Simulation summary

| Crystal | Symmetry | Case | Method | Remark | Result |
|---|---|---|---|---|---|
| tungsten hemicarbide (W₂C) | P3̄1m | Pt dissolved, rich limits set by the pure elements or spontaneous vacancies, ignoring other compounds | RPBE on r²SCAN geometries | the same calculation in r2SCAN missed its lab check | Q (V_W mechanism, equilibrium, W-rich, from the most stable site) 3.95 eV; activation energy for W-vacancy-mediated diffusion at equilibrium under C-rich conditions, referenced to the most stable site 3.90 eV |
| WSi2 | I4/mmm | dissolved Zr, rich limits set by the pure elements or spontaneous vacancies, ignoring other compounds | PBEsol on r²SCAN geometries | the same calculation in r2SCAN missed its lab check; may not be converged with the cell's size; this route is in doubt | Q (V_W mechanism, equilibrium, W-rich, from the most stable site) 9.85 eV; activation energy for W-vacancy-mediated diffusion at equilibrium under Si-rich conditions, referenced to the most stable site 8.51 eV |